First-principles data

cubic intermetallic Li3Cd [Fm-3m] by PET-OMat-S (machine-learned potential) → Hill-averaged shear modulus G_H 7.39 GPa, VRH-averaged elastic modulus E 19.94 GPa, c11 24.64 GPa, c12 20.71 GPa, c44 16.38 GPa, Poisson's ratio (Hill) 0.349
cubic PbTiO3 [Pm-3m] by DFT (PBEsol) → Hill-averaged shear modulus G_H 98.81 GPa, VRH-averaged elastic modulus E 252.6 GPa, c11 318.1 GPa, c12 125.9 GPa, c44 100.7 GPa; vs measured: C11 234 GPa (cubic paraelectric, 783 K), C44 62 GPa (cubic paraelectric, 783 K); PbTiO3 (P4mm): Young's modulus 81 GPa (298 K)
cubic intermetallic YNiBi [F-43m], on the lattice of YPtBi by BLYP → Hill-averaged shear modulus G_H 23.79 GPa, VRH-averaged elastic modulus E 59.11 GPa, c11 83.27 GPa, c12 15.72 GPa, c44 18.76 GPa, largest local magnetic moment (spin contribution) 0.000 μB
ScAlN2 [P4/mmm] by PET-OMat-S (machine-learned potential) → Hill-averaged shear modulus G_H 164.3 GPa, VRH-averaged elastic modulus E 390.7 GPa, c11 454.2 GPa, c12 55.24 GPa, c13 124.0 GPa, c33 368.7 GPa
hexagonal calcium magnesium copper sulfide CaMgCuS3 [P-62m] by PET-MAD-S 1.6 (machine-learned potential) → Hill-averaged shear modulus G_H 6.10 GPa, VRH-averaged elastic modulus E 17.74 GPa, maximum zone-centre vibrational frequency of the computational cell 332.4 1/cm, relative energy E_rel (reference: P-6 ordering) 8.179 meV per atom
trigonal palladium nickel silicide PdNi3Si2 [P-3m1] by SevenNet-0 (machine-learned potential) → Hill-averaged shear modulus G_H 34.67 GPa, VRH-averaged elastic modulus E 98.74 GPa, c11 289.1 GPa, c12 238.4 GPa, c13 158.1 GPa, c33 281.6 GPa
β′-TiNi2Al by EAM (force field) → Hill-averaged shear modulus G_H 22.74 GPa, VRH-averaged elastic modulus E 63.66 GPa, c11 107.5 GPa, c12 104.6 GPa, c44 68.91 GPa, Poisson's ratio (Hill) 0.400; vs measured: TiNi2Al (phase not stated): Young's modulus 262.3 GPa (reaction phase in brazed joint, nanoindentation)
monoclinic indium gallium arsenide In2GaAs3 [Cm] by MACE-MPA-0 (machine-learned potential) → Hill-averaged shear modulus G_H 24.61 GPa, VRH-averaged elastic modulus E 64.01 GPa, Poisson's ratio (Hill) 0.301, Vickers hardness predicted by an empirical model 3.716 GPa, polycrystalline longitudinal sound velocity 4.066 km s⁻¹, S-wave velocity of the polycrystalline material 2.171 km s⁻¹